Simulation summary

1. Cs2BrClF2 [I4mm], neutral Cl_Br, 30-atom cell: HSE06 computed widest gap in the density of states around EF 4.298 eV, computed HOMO-LUMO energy gap ΔEHL 4.298 eV
2. Na2SiN2 [C2/m]: PBEsol arithmetic mean of the Voigt and Reuss shear moduli 13.37 GPa, aggregate Young's modulus Y (VRH) 36.25 GPa, polycrystalline Poisson's ratio ν (Hill average) 0.355, longitudinal acoustic velocity (polycrystalline average) 5.201 km s⁻¹, aggregate shear-wave velocity VS 2.463 km s⁻¹, Debye temperature from elastic constants 331.8 K
3. Ba2Au3Zn4Ge [P-4m2], neutral Va_Zn (site 2 of 3), 30-atom cell: PBEsol electronic density of states near the Fermi level (within about 0.4 eV) 0.461 states/eV per atom
4. TaWMoP3 [P-6m2], Zr substituting for Ta (site 1 of 2), 1 in 6: PBEsol substitution energy -0.7 eV
5. ordered In0.75Ga0.25N [P3m1], Si_N (site 2 of 4), 1 in 16: PBEsol (remark: doubtful: it includes the strain energy of another functional's geometry) substitution energy 3.3 eV
6. SnGe11 [P-4m2], Al_Ge (site 1 of 6), 1 in 44: PBEsol substitution energy 0.2 eV
7. ordered ZnSe0.6Te0.4 (11-20) [R3m], 8.2 Å film: r²SCAN electron affinity 3.5 eV
8. K2Pd3Te4 (001) [Fmmm], 13.5 Å film: HISS electron affinity 3.0 eV